crystal  symmetry  case  functional  result
rhombohedral Cu$_{6}$Ge  R$\bar{3}$m  (0001) facet, terminated by a half-occupied layer of Ge over Cu  DFT-r2SCAN  displacement of surface germanium atoms away from the middle of the slab -0.25 Å
Sn3Se4  R-3m  (0001) surface, ending in Se over Sn  r²SCAN+rVV10  displacement of surface selenium atoms away from the middle of the slab 0.01 Å
orthorhombic Ba$_{2}$MnS$_{3}$  Pnma  (101) facet, terminated by Mn over 2 S  r²SCAN+rVV10  displacement of surface manganese atoms away from the middle of the slab -0.35 Å
ThCr2Si2-type SrRh$_{2}$As$_{2}$  -  (001) facet, terminated by a half-occupied layer of Sr over As  DFT-r2SCAN  displacement of surface strontium atoms away from the middle of the slab -0.52 Å